{"compound": "orthorhombic BaCa₂Sn₂Sr", "space_group": "Pmn2₁, #31", "method": "LAK", "remark": "doubtful: it includes the strain energy of another functional's geometry", "energy of mixing from BaCaSn and SrCaSn in the Pnma structure [meV/atom]": 4.396}
{"compound": "BaSr3Ca4Sn4", "space_group": "Pm", "method": "GGA-PBEsol", "energy of mixing from BaCaSn and SrCaSn in the Pnma structure [meV/atom]": 2.153}